Q: What does r2SCAN+rVV10 shifted to the HSE06 gap give for C14H13N3O3 (space group No. 9)?
A: The theoretical E_onset − Eg is 0.03 eV, the energy at which direct absorption first reaches 10 per micrometre is 2.69 eV, the optical absorption coefficient for vertical transitions at a wavelength of 589 nm is 0.00 per μm and the limiting efficiency of a 0.5-micrometre-thick solar cell based on the direct absorption spectrum is 7.7 %.